DFT results

r²SCAN+rVV10 predicts that interstitial hydrogen near the interface between amorphous HfO2 and monolayer WS2 (0.4 Å into the monolayer WS2 from interface 1, bonded to 1 O at charge +1, bonded to 1 Hf at charge -1) (remark: one site in one model; shallow levels aren't counted) has a stable charge across the gap of monolayer WS2 of 1 e.